DFT results

We ran DFT-PBEsol on wurtzite Al0.67Sc0.33N with Zn on 2.08% of the cation sites and Si on 2.08% of the cation sites (stress-free, one quasi-random Al30Sc16SiZnN48 cell, single domain) (remark: not checked against measurements) and found that its elastic modulus C11 is 294 GPa, its elastic modulus C12 is 147 GPa, its elastic modulus C13 is 132 GPa, its elastic modulus C33 is 187 GPa and its elastic modulus C44 is 94 GPa. When In-doped wurtzite GaN with In on 33.3% of cation sites ((0001) monodomain film, in-plane biaxial strain +3%, a single quasi-random Ga32In16N48 configuration) is calculated with r2SCAN+rVV10 (remark: not checked against measurements), the elastic modulus C11 is 262 GPa, the elastic modulus C12 is 90 GPa, the elastic modulus C13 is 89 GPa, the elastic modulus C33 is 271 GPa and the elastic modulus C44 is 81 GPa. When polar Pca2₁ Hf0.5Zr0.5O2 containing Lu on 6.25% of cation sites together with compensating O-site vacancies on 1.56% of O sites (single-domain (001) epitaxial film at 0% in-plane biaxial strain, single Hf15Zr15Lu2O63 SQS, 1 ∥ long axis, 3 ∥ polarization defined relative to the fluorite phase) is calculated with DFT (r2SCAN) (remark: not checked against measurements), the elastic modulus C11 is 359 GPa, the elastic modulus C22 is 388 GPa, the elastic modulus C33 is 388 GPa, the elastic modulus C23 is 129 GPa, the elastic modulus C13 is 110 GPa and the elastic modulus C12 is 142 GPa. We ran DFT-PBEsol on layered Al-doped Pca2₁ HfO2, Al on 6.25% of cation sites filling adjacent cation planes ⊥ b in turn, with compensating vacancies on 1.56% of O sites (at zero stress, Hf30Al2O63 supercell without domain walls, tensor axes: 1 long axis, 3 along P (P = 0 in fluorite)) (remark: not checked against measurements) and found that its elastic modulus C11 is 319 GPa, its elastic modulus C22 is 382 GPa, its elastic modulus C33 is 382 GPa, its elastic modulus C23 is 125 GPa, its elastic modulus C13 is 93 GPa and its elastic modulus C12 is 127 GPa.